Computed values

BaGeO6Te (No. 149), (0001) surface by r2SCAN+rVV10 -> surface energy 1.1 J/m2
Cu3SbTe4 (No. 121), (112) surface by DFT-r2SCAN -> surface energy 0.3 J/m2
Er11Ir4Tl9 (No. 65), (010) surface by DFT-r2SCAN -> surface energy 1.1 J/m2
WAl5 (P6322), (11-20) surface by DFT-r2SCAN -> surface energy 1.6 J/m2
In2S7SnSr2 (No. 11), (101) surface by r2SCAN+rVV10 (remark: may be polar) -> surface energy 0.7 J/m2
Ge2Rh2Sr (No. 139), (105) surface by DFT-r2SCAN -> surface energy 1.1 J/m2
Ag2GeTeS2 (Cc), (201) surface by DFT-r2SCAN -> surface energy 0.3 J/m2
Ba2Sb2Zn (No. 72), (120) surface by DFT-r2SCAN -> surface energy 0.5 J/m2
GeSi7O16 (P3121), (10-11) surface by DFT-r2SCAN (remark: may be polar) -> surface energy 2.1 J/m2
OsV (No. 221), (111) surface by DFT-r2SCAN -> surface energy 3.2 J/m2
S2Sc3Se (No. 194), (10-10) surface by DFT-r2SCAN -> surface energy 0.8 J/m2
SnN2 (Pa-3), (320) surface by DFT-r2SCAN -> surface energy 1.8 J/m2
CsCl-type AgZn, (110) surface by DFT-r2SCAN -> surface energy 1.0 J/m2
Cd2ZnSe3 (Imm2), (130) surface by r2SCAN+rVV10 -> surface energy 0.6 J/m2
AlCa2Pd3 (No. 166), (20-25) surface by DFT-r2SCAN -> surface energy 1.1 J/m2
Au3Pd4 (No. 71), (017) surface by DFT-r2SCAN -> surface energy 1.3 J/m2